orthorhombic PtSi, (100) surface, 11.2 Å film by PET-OMat-S (machine-learned potential) -> E_surf 1.3 J m⁻²
TiMg₂GeO₆ in R3, gallium on the titanium site (Ga(Ti)), 1 in 4 by PET-OMat-S (machine-learned potential) -> ΔE_sub 5.0 eV
SnZrS4, sheet by HSE06 -> E_vac − E_CBM 6.0 eV
AgYTe₂ in P4̄2₁m by PBEsol -> enthalpy of formation -0.9 eV per atom